{"formula": "InAlP2", "sg": "P-4m2", "case": "Sr on In's site", "xc": "HSE", "shortest Sr–P bond length, q = +2 [angstrom]": 2.88, "off-center distance of the Sr dopant, charge state +2 [angstrom]": 0.80, "shortest Sr–P bond length, q = 0 [angstrom]": 2.81, "off-center distance of the Sr dopant, charge state 0 [angstrom]": 0.35, "shortest Sr–P bond length, q = -1 [angstrom]": 2.78, "off-center distance of the Sr dopant, charge state -1 [angstrom]": 0.02}